Within ωB97M-V/SMD//B3LYP-D4 with no outer waters, [WO2(C2HO4)(C2O4)(OH)]²⁻ in aqueous solution (distorted octahedral, singlet, ligand bound by 3 carboxyl O, protonated at carboxyl O; ligand, in any protonation state: oxalate) is found to have a lowest Wiberg bond index (WBI) among the W–carboxyl O bonds of 0.24, a highest W–O(carboxyl) Wiberg bond order of 0.47, a Wiberg bond order, W–oxo (minimum) of 1.60, a highest W–oxo Wiberg bond order of 1.68 and a Wiberg index for the tungsten–hydroxide bond of 0.86.